DFT results

## Sn₁₇Ge₆ in #217
r2SCAN meta-GGA results
total magnetic moment per atom: 0.0 Bohr magnetons per atom

## BaLaAgO₂ in #63
r2SCAN meta-GGA results
total magnetic moment per atom: 0.0 Bohr magnetons per atom

## KBaBiWO₆ in #8
r2SCAN meta-GGA results
total magnetic moment per atom: 0.0 Bohr magnetons per atom

## pyrochlore Hg₂Ta₂O₇
HSE06 hybrid DFT results
total magnetic moment per atom: 0.0 Bohr magnetons per atom